| Formula | Space group | System | Method | Remark | Result |
|---|---|---|---|---|---|
| SnZr2 | P4/nmm | (1 0 0) slab, film thickness 4.1 Å | r2SCAN+rVV10 | - | E_vac − EF 3.80 eV |
| Au3SnTa12 | Fm-3 | - | PBEsol | - | polycrystalline P-wave velocity 4.393 km s⁻¹; polycrystalline transverse sound velocity 2.296 km s⁻¹; Debye characteristic temperature from elastic data 294.1 K |
| Al7In6 | R-3m | neutral aluminum vacancy (V(Al)) (12-fold site), 26-atom cell, Al-rich growth conditions | r2SCAN | doubtful | formation energy 0.08 eV |
| Ag2Pt7 | P-31m | cobalt substituting for platinum (Co(Pt)) (next to 6 Ag and 6 Pt), 1 of 21 replaced | r2SCAN | doubtful | net magnetic moment of the simulation cell (spin only) 3.294 Bohr magnetons |
| Ba2Cl2PTl | P-6m2 | - | LDA | - | computed band gap Eg 0.51 eV |
| Ni2Si2Sr | I4/mmm | - | HSE06 | - | computed band gap Eg 0.00 eV |
| BaGaPd2Sb | P4/nmm | (1 0 0) slab, film thickness 4.6 Å | HSE06 | - | density of electronic states g(E) within roughly 0.2 eV on either side of the Fermi level 0.431 states/eV per atom |
| CaCoPdGe2 | I-4m2 | (100) surface, 8.1 Å film | PBEsol | - | E_vac − EF 3.97 eV |